DFT results

MoWSe₆ (P4/mmm)
functional: r²SCAN
density: 5.262 g/cm³
mean distance to the nearest neighbour: 2.453 Å
lattice constant a: 4.915 Å
lattice constant c: 9.843 Å
mean distance from the Se site to its 2 nearest neighbours: 2.459 Å

rutile TiO2 (P42/mnm), +1.5% biaxial strain in the (001) plane, other dimensions held
functional: GGA-PBEsol
remark: doubtful
hole mass (harmonic mean over directions): 5.275 m_e
experiment: unstrained TiO2 (anatase, I41/amd): hole mass = 0.8 m_e

Cu₂AgNi (R3m), -2% uniaxial strain along [0001]
functional: MACE-MPA-0 (machine-learned potential)
energy relative to the unstrained cell: 2.906 meV/atom
uniaxial stress, positive in tension: -3.496 GPa

zinc aluminate spinel
functional: MACE-MPA-0 (machine-learned potential)
formation energy: -2.8 eV per atom
experiment: formation enthalpy = -2067 kJ/mol (cubic)